With r2SCAN+rVV10, we obtain for orthorhombic FO2V (Pbcm) an energy separation between the two highest valence bands of 0.05 eV.
With r2SCAN meta-GGA, we obtain for triclinic ThV2O7·2H2O (P-1) an energy separation between the two highest valence bands of 0.02 eV.
With r2SCAN meta-GGA, we obtain for Sm2ZrS5 (Pnma) an energy separation between the two highest valence bands of 0.18 eV.
Calculations on orthorhombic Ba2HfSe5Zn (Cmc21) with r2SCAN+rVV10 yield an energy separation between the two highest valence bands of 0.01 eV.
Calculations on BiMgO3 (R-3) with r2SCAN meta-GGA yield an energy separation between the two highest valence bands of 1.18 eV.
With r2SCAN+rVV10, we obtain for tetragonal Cl5Rb2STa (I4mm) an energy separation between the two highest valence bands of 0.00 eV.
With r2SCAN meta-GGA, we obtain for monoclinic BiRuSe (P21/c) an energy separation between the two highest valence bands of 0.01 eV.
With r2SCAN meta-GGA, we obtain for tetragonal F7KRb2Zn2 (I4/mmm) an energy separation between the two highest valence bands of 0.00 eV.